According to DD-PBE0 on HSE06 geometries, the C interstitial (C_i) in β-N4Si3 (P63/m) (charge 0, spin 1, about Cs symmetry, nucleus: N with 3 Si at 1.72 to 1.74 Å, 4.03 Å from the atom with the most spin, mean of 2 alike) has an a_iso(¹⁴N) of 1.20 MHz, a ¹⁴N dipolar HFCC A_dip (A∥ = A_iso + 2A_dip) of 0.44 MHz, a ¹⁴N nuclear quadrupole coupling constant of -2.31 MHz and a site spin magnetisation (Voronoi-cell integration) of 0.014 electrons.